{"formula": "Mg2Cd2Zn3S7", "sg": "Cm, #8", "xc": "r2SCAN", "mean electron mass [m_e]": 0.22}
{"formula": "6H-zinc(II) sulfide", "case": "+3% uniaxial strain along [11-20]", "experiment": "unstrained ZnS (phase not stated): electron mass = 0.28 m_e (at Γ)", "xc": "PBEsol", "mean electron mass [m_e]": 0.17}
{"formula": "Al6Te2Se3S", "sg": "P3m1, #156", "case": "+1% biaxial strain in the (0001) plane", "xc": "GLLB-SC", "mean electron mass [m_e]": 0.49}
{"formula": "Hf2Zr2SSe7", "sg": "P3m1, #156", "xc": "r2SCAN+rVV10", "mean electron mass [m_e]": 0.51}
{"formula": "CH7N7O4", "sg": "Pc, #7", "case": "-3% biaxial strain in the (001) plane, other dimensions held", "xc": "HISS", "mean electron mass [m_e]": 4.73}
{"formula": "C2MgN2Se2", "sg": "P21/c", "case": "at 4.5 GPa", "xc": "r2SCAN+D3(BJ)", "remark": "doubtful", "mean electron mass [m_e]": 1.08}
{"formula": "Tl4HClBr2", "sg": "P2/m, #10", "case": "on the lattice of Cs4HClBr2", "xc": "r2SCAN", "remark": "doubtful", "mean electron mass [m_e]": 0.66}
{"formula": "K3Na2Br5", "sg": "I4/mmm", "case": "on the lattice of K3In2Br5", "xc": "rSCAN", "mean electron mass [m_e]": 0.39}
{"formula": "niobium(V) chloride (NbCl5)", "sg": "P63/mmc, #194", "xc": "r2SCAN+D3(BJ)", "remark": "doubtful", "mean electron mass [m_e]": 3.72}
{"formula": "Rb2LiAuH6", "sg": "I4/mmm", "xc": "PBEsol", "mean electron mass [m_e]": 0.67}
{"formula": "Mg2HgZnTe4", "sg": "Pm", "xc": "HSE06", "mean electron mass [m_e]": 0.11}
{"formula": "Li5PTe", "sg": "P4/mmm, #123", "xc": "HSE06", "mean electron mass [m_e]": 0.40}
{"formula": "AuTlCl4", "sg": "C2/m", "xc": "mTASK", "remark": "doubtful", "mean electron mass [m_e]": 1.01}
{"formula": "cadmium metasilicate (CdSiO3)", "sg": "P21/c, #14", "xc": "HSEsol", "mean electron mass [m_e]": 0.38}
{"formula": "Na2InBiI6", "sg": "R3, #146", "case": "+1% biaxial strain in the (0001) plane, other dimensions held", "xc": "LDA", "remark": "doubtful", "mean electron mass [m_e]": 0.60}
{"formula": "InGa3Al4N2As6", "sg": "Cm, #8", "xc": "r2SCAN", "mean electron mass [m_e]": 0.15}
{"formula": "GaSF", "sg": "P3m1, #156", "case": "at 2 GPa", "xc": "AK13", "mean electron mass [m_e]": 0.39}
{"formula": "Lu2AlNbO7", "sg": "Cm, #8", "xc": "LAK", "remark": "doubtful", "mean electron mass [m_e]": 2.81}
{"formula": "AsOF", "sg": "Cc, #9", "case": "+2% biaxial strain in the (100) plane", "xc": "HSE06+D3", "mean electron mass [m_e]": 0.86}
{"formula": "Rb2Ge2Se5", "sg": "P21/c, #14", "xc": "r2SCAN", "mean electron mass [m_e]": 0.46}
{"formula": "C10H10Br2CdN6O2", "sg": "P-1", "case": "on the lattice of C10H10Cl2CdN6O2", "xc": "r2SCAN+D3(BJ)", "remark": "doubtful", "mean electron mass [m_e]": 3.73}
{"formula": "Sn2Nb2O7", "sg": "C2/m, #12", "xc": "HLE17", "remark": "doubtful", "mean electron mass [m_e]": 1.20}
{"formula": "CuAlTe2", "sg": "I-42d", "case": "-3% biaxial strain in the (001) plane", "xc": "r2SCAN", "mean electron mass [m_e]": 0.37}
{"formula": "KInMo2O8", "sg": "P-3m1, #164", "xc": "optB88-vdW", "mean electron mass [m_e]": 2.98}
{"formula": "C12H6N2O2S2", "sg": "P21/c", "xc": "rSCAN", "remark": "doubtful", "mean electron mass [m_e]": 2.96}
{"formula": "C12H12N2Te2", "sg": "P-1, #2", "case": "at 2 GPa", "xc": "r2SCAN+rVV10", "mean electron mass [m_e]": 0.86}
{"formula": "Zn5HgS6", "sg": "P1, #1", "xc": "r2SCAN", "mean electron mass [m_e]": 0.16}
{"formula": "WGeO4", "sg": "Pnna, #52", "case": "+2% biaxial strain in the (001) plane", "xc": "r2SCAN", "remark": "doubtful", "mean electron mass [m_e]": 1.70}
{"formula": "C6H14N8NiO2", "sg": "P21/c", "case": "at 2 GPa", "xc": "r2SCAN+rVV10", "remark": "doubtful", "mean electron mass [m_e]": 1.53}
{"formula": "C17H22B10", "sg": "P-1, #2", "case": "at 6 GPa", "xc": "rVV10", "remark": "doubtful: the cell isn't fully relaxed", "mean electron mass [m_e]": 2.52}
{"formula": "Ca4N2BrI", "sg": "R-3m, #166", "xc": "MGGAC", "mean electron mass [m_e]": 0.57}
{"formula": "C2H6S2", "sg": "P212121, #19", "case": "+4.5% shear strain between [100] and [010]", "xc": "r2SCAN+D3(BJ)", "mean electron mass [m_e]": 1.36}